- a-InGaZnO4 cooled at a rate of 3 × 10¹² K/s, O atom (bonded to 2 In and 2 Ga; to 1 In, 2 Ga and 1 Zn without the defect; 3.91 Å from the defect) at interstitial H (charge +1; as a hydroxyl; nearest metals In at 2.3 Å, Zn at 2.4 Å, Zn at 2.4 Å, Ga at 2.7 Å and In at 2.8 Å): LAK on r2SCAN geometries (remark: such values missed their lab check; a learned potential made the glass; includes a lasting rearrangement of the glass) quadrupole coupling C_Q of ¹⁷O -4.46 MHz